[DFT-PBEsol] Ba4F10Sn [I4/m, tetragonal] (remark: doubtful): hole eff. mass (directional harmonic avg.) = 4.959 m_0
[N12] C2Ge3PbSi14 [Pm, monoclinic], +1% biaxial strain in the (100) plane: theoretical E_g = 0.00 eV
[rigid-ion Morse (force field)] Mg2NiO3 [P-3m1, trigonal] (remark: without LO-TO splitting): maximum zone-center phonon frequency (no LO-TO splitting) = 713 cm^-1
[G0W0+BSE] F3P [Ama2, orthorhombic], -1.5% biaxial strain in the (100) plane: E_B of the lowest-lying direct exciton = 2.797 eV, lowest dipole-allowed exciton energy = 7.588 eV, n(589 nm) with excitonic effects = 1.406
[DFT-PBEsol] Ag3In2 [P-3m1, trigonal]: lowest zone-centre optic mode frequency (negative when imaginary) = 56.92 cm^-1
[DFT (LDA)] F6IrNa2 [P-31m, trigonal], at 10 GPa (remark: doubtful: it relaxed to a cell whose proportions differ from the given one's by over 8%): density of states within about 0.2 eV of the Fermi energy = 0.783 states/eV per atom, spin polarization P close to the Fermi level = -84.56 %, largest atomic spin magnetic moment = 0.572 μB
[DFT-r2SCAN] AsB4BiSb2 [Amm2, orthorhombic]: ΔH_f = 0.40 eV atom⁻¹
[DFT (LDA)] AgClGa2S3 [Cm, monoclinic] (remark: doubtful: it includes the strain energy of another functional's geometry): ΔH_f = -0.73 eV atom⁻¹